DFT results

| compound | case | theory | remark | In 3d5/2 core ionization energy (relative to the vacuum level of the surface with no adsorbate, calibrated using one experimental peak) [eV] |
|---|---|---|---|---|
| InGaZnO4 (amorphous, bare surface) | surface In atom (bonded to 4 O, and to O of the adsorbate; 1.1 Å below the adsorbate-free surface's top heavy atom) beside reacted acetic acid (split into C2H3O2 (on In and Zn) and H (on O)), coverage = 0.86/nm2 | r2SCAN ΔSCF on r2SCAN+rVV10 geometries | its lab check passed, but had no case like this; one small patch, and a learned potential made the glass; its calibration, in a metal, may not carry over; other products may be lower | 450.85 |
| hydroxylated bixbyite In2O3(111) surface with 3.4 bridging OH groups per nm² | surface In atom (bonded to 5 O; 1.5 Å below the adsorbate-free surface's top heavy atom) beside the adsorbed product of the step OH* + aniline → NHPh* + H2O, coverage = 0.56/nm2 | PBEsol ΔSCF on r2SCAN+rVV10 geometries | its calibration, in a metal, may not carry over; the product may have lower forms | 448.44 |